Simulation summary

Formula, Symmetry, System, experimental value, Functional, Remark, Work function [eV]
AlNb3Ru4, "P4/mmm, tetragonal", "(110) surface, film thickness 8.7 Å", -, r2SCAN+SOC, -, 4.46
CuPt2, "Pnma, orthorhombic", "(100) surface, film thickness 7.6 Å", -, r2SCAN+SOC, -, 5.34
B12U, "Fm-3m, cubic", "(001) surface, film thickness 11.1 Å", B12U (Fm-3m): work function = 2.96 eV (298 K), PBEsol, -, 5.10
N2NbTa, "P-62m, hexagonal", "(10-10) surface, film thickness 10.3 Å", -, HSE06, -, 4.47
Fe3Ni5, "R3m, rhombohedral", "(11-20) surface, film thickness 4.9 Å", -, r2SCAN, -, 4.21
PPd6Sb2, "P-62m, hexagonal", "(10-10) surface, film thickness 6.0 Å", -, r2SCAN+SOC, "doubtful: the k-mesh, or the interpolation on it, may be too coarse", 4.59
AsLaPt, -, "(110)-oriented film, ≈7-Å-thick layer with the outermost La substituted by Gd, indices in the ordered crystal's lattice basis", -, PBEsol, -, 3.91
AgPt4, "I4/m, tetragonal", "(110) surface, film thickness 13.3 Å", -, HSE06, -, 5.32
CoCu2Ni3, "P4mm, tetragonal", "(110) surface, film thickness 7.0 Å", -, r2SCAN+rVV10, -, 4.70
MnFeSi2, P21, "(100) surface, 13.3 Å film", -, vdW-DF2, -, 4.16
MoTa3W2, "Cmmm, orthorhombic", "(010) surface, film thickness 20.3 Å", -, r2SCAN, -, 4.76
AgInSrZn2, "Imm2, orthorhombic", "(100) surface, film thickness 6.5 Å", -, r2SCAN+SOC, -, 3.43